DFT results

Fe2Al3Si [Fd-3m], Ga substituting for Al, 1 in 12
functional: DFT-PBEsol
substitution energy: 0.37 eV

RhTa$_{5}$(0 1 0) surface [Cmmm, no. 65], film 6.8 angstroms in thickness
functional: hybrid DFT (HSE06)
remark: doubtful: it includes the strain energy of another functional's geometry
surface energy: 3.12 J/m2

AuRh$_{3}$La$_{2}$ [R$\bar{3}$m, no. 166], neutral Rh-on-La antisite (Rh$_\text{La}$), 24-atom simulation cell
functional: r2SCAN+SOC
density of states N(E) averaged over approximately E$_{F}$ ± 0.4 eV: 0.670 states/eV per atom

AlAu$_{3}$Pd [C2/m, no. 12]
functional: OFR2
density of states N(E) averaged over approximately E$_{F}$ ± 0.4 eV: 0.307 states/eV per atom